Calculated properties

* wurtzite CdSe in P63mc, Zr at the Cd position: HSE06 (remark: further charges may be stable) transition level above valence band (+2/+1) 1.47 eV, transition level below conduction band (+2/+1) 0.11 eV
* Ba5CrN5 in C2/m, (001) surface, ending in Ba over N: r2SCAN+rVV10 work function 2.40 eV
* Ag1 Cu1 Ga2 O4 (10-10) surface in P-6m2, outermost layer AgO2, subsurface 2 Ga, from the bulk band edges: HSE06 ionization potential 5.63 eV
* ordered Ga0.75Al0.25N in P-43m, missing N atom: r2SCAN with HSE06 band edges transition level above valence band (+3/+2) 0.42 eV, transition level below conduction band (+3/+2) 3.21 eV, transition level above valence band (+2/+1) 0.54 eV, transition level below conduction band (+2/+1) 3.09 eV, transition level above valence band (+1/0) 3.20 eV, transition level below conduction band (+1/0) 0.43 eV
* Ca1 Ru1 Sr1 in C2/m: r2SCAN+rVV10 nearest neighbours (Ru–Ru) 2.34 Å, nearest neighbours (Ca–Ru) 2.88 Å, nearest neighbours (Sr–Ru) 3.13 Å
* O7 Sr2 V2 in C2/m, missing Sr atom: HSE06 transition level above valence band (0/-2) 1.45 eV, transition level below conduction band (0/-2) 3.45 eV
* ZnInGaO4 in R3m, neutral O vacancy, site 3a at 0 0 0.36, O-rich: r2SCAN formation energy 4.51 eV
* La1 O7 Ta1 Y2 (110) surface in Cmcm, outermost layer a half-occupied layer of O, subsurface 3 O, from the bulk band edges: HSE06 ionization potential 7.91 eV
* Lu1 O6 Y3 in C2, missing O atom, Wyckoff 4c, x = 0.14, y = 0.38, z = 0.26, in the chemical potential limit that most favors the defect: r2SCAN with HSE06 band edges formation energy with Fermi level in mid gap -0.99 eV
* monoclinic ZrO2 in P21/c, interstitial Ru: HSE06 (remark: further charges may be stable) zero phonon line (hole capture at charge +1) 2.88 eV, relaxation energy (hole capture at charge +1) 1.57 eV, mean phonon energy (hole capture at charge +1) 42 meV, classical barrier to nonradiative capture (hole capture at charge +1) 0.27 eV, emission peak if radiative (hole capture at charge +1) 1.31 eV, emission width at 300 K (hole capture at charge +1) 0.74 eV
* Fe1 Ge1 Hf1 (11-21) surface in P-62m, outermost layer FeGe, subsurface Hf: r2SCAN work function 4.30 eV
* Ag1 Ca1 La1 Te3 in P21/m, Ag-on-Ca antisite: HSE06 (remark: further charges may be stable) transition level above valence band (0/-1) 0.03 eV, transition level below conduction band (0/-1) 1.22 eV
* diamond-cubic Ge in Fd-3m, interstitial O next to interstitial O: HSE06 binding energy (positive if they attract) (Fermi level at the valence band's top) 0.53 eV, binding energy (positive if they attract) (Fermi level at mid-gap) 0.53 eV, binding energy (positive if they attract) (Fermi level at the conduction band's bottom) 0.53 eV, binding energy (positive if they attract) (between neutral defects) 0.53 eV
* ordered In0.875Al0.125P in F-43m, P-on-In antisite, position 4a, x/a = 0, y/b = 0, z/c = 0: r2SCAN+rVV10 with HSE06 band edges (remark: further charges may be stable) emission width at 300 K (hole capture at charge +1) 0.28 eV
* O4 Sn1 Zn2 in Cmmm, Ni at the Sn position: r2SCAN with HSE06 band edges (remark: further charges may be stable) transition level above valence band (0/-1) 1.31 eV, transition level below conduction band (0/-1) 1.17 eV, transition level below conduction band (-1/-2) 0.21 eV
* Tb2Mo3Si4 in P21/c, (010) surface, ending in TbMo over Si: r2SCAN outer atoms move out from slab middle (Mo) -0.27 Å, outer atoms move out from slab middle (Tb) 0.09 Å